DFT results

When rock salt-type Al0.75Sc0.25N:Mg,Zr (4.17% Mg, 4.17% Zr, relative to all cations) (stress-free, Al32Sc12Zr2Mg2N48 SQS supercell, one configuration) is calculated with PBEsol (remark: the same calculation in HSE06 missed its lab check), the calculated electronic band gap (counting any defect levels) is 1.43 eV.
When t-HfO2 (P42/nmc) with 12.5% La on cation sites and compensating O vacancies on 3.12% of O sites, the dopants filling successive adjacent cation planes perpendicular to the a axis of the polar phase (no external stress, supercell composition Hf28La4O62) is calculated with HSE06 on r2SCAN+rVV10 geometries (remark: not checked against measurements; the tetragonal cell is distorted, and is tetragonal only on average), the calculated electronic band gap (counting any defect levels) is 5.85 eV.
When Pr:Hf0.5Zr0.5O2 in the antipolar Pbca phase, 6.25 cation% Pr, with compensating V_O on 1.56% of O sites (stress-free, Hf15Zr15Pr2O63 SQS supercell, one configuration) is calculated with r2SCAN+rVV10 (remark: not checked against measurements; 4f levels left out), the calculated electronic band gap (counting any defect levels) is 4.00 eV.
When La-doped wurtzite Zn0.67Mg0.33O with La on 4.17% of cation sites and charge-compensating vacancies on 2.08% of cation sites (stress-free, Zn29Mg16La2O48 SQS supercell, one configuration) is calculated with r2SCAN+rVV10 (remark: the same calculation in HSE06 missed its lab check), the calculated electronic band gap (counting any defect levels) is 2.12 eV.
When orthorhombic Pbcn (No. 60) HfO2 with Mg on 3.12% of the cation sublattice, compensating vacancies on 1.56% of the O sublattice and uncompensated vacancies on another 1.56% of the O sublattice (stress-free, Hf31MgO62 SQS supercell, one configuration) is calculated with HSE06 on r2SCAN+rVV10 geometries (remark: not checked against measurements), the calculated electronic band gap (counting any defect levels) is 2.59 eV.
We ran r2SCAN+rVV10 on a bilayer of α-In2Se3-type In2S3 (fourfold side down) on α-In2Se3-type In2S3 (fourfold side up) in AcBbA BcCaB stacking (at -2% biaxial strain, sites lettered from the bottom, anions in capitals) (remark: not checked against measurements; a layer's own planes slip at some shifts, so it may keep its form only by symmetry) and found that its calculated electronic band gap is 1.42 eV.
When Hf0.5Zr0.5O2, tetragonal, S.G. P42/nmc, cation sites 3.12% Sr and 6.25% Ta (stress-free, Zr15Hf14Ta2SrO64 SQS supercell, one configuration) is calculated with HSE06 on r2SCAN+rVV10 geometries (remark: not checked against measurements; the tetragonal cell is distorted, and is tetragonal only on average), the calculated electronic band gap (counting any defect levels) is 5.31 eV.
When 6L WSe2 (AbA BcB AbA BcB CaC AbA) (anion positions in capital letters, lowest atomic plane first) is calculated with r2SCAN+rVV10 (remark: not checked against measurements), the calculated electronic band gap is 1.21 eV.
We ran r2SCAN+rVV10 on rock salt Zn0.67Mg0.33O with Ti on 4.17% of the cation sites and compensating vacancies on 4.17% of the cation sites (stress-free, one quasi-random Zn28Mg16Ti2O48 cell) (remark: the same calculation in HSE06 missed its lab check) and found that its calculated electronic band gap (counting any defect levels) is 2.55 eV.
When wurtzite AlN doped with Y (25% of all cation sites), with the dopants restricted to alternating c-planes (σ = 0, Al36Y12N48 cell, uniform +P → layered hexagonal → −P switching) is calculated with HSE06 on r2SCAN+rVV10 geometries, the calculated electronic band gap (at the transition state) is 2.80 eV.
We ran HSE06 on r2SCAN+rVV10 geometries on wurtzite ZnO with Na on 4.17% of the cation sites and B on 4.17% of the cation sites (stress-free, one quasi-random Zn44Na2B2O48 cell, lowest unconstrained path found for polarization reversal in 48 formula units) and found that its calculated electronic band gap (at the transition state) is 2.61 eV.
We ran HSE06 on r2SCAN+rVV10 geometries on polar orthorhombic HfO2 with Ti substituting for 6.25% of the cations (on a (001) polar-phase template at +1% epitaxial strain, in its own energetically favored orientation, one Hf30Ti2O64 quasirandom configuration) (remark: not checked against measurements) and found that its calculated electronic band gap (counting any defect levels) is 4.69 eV.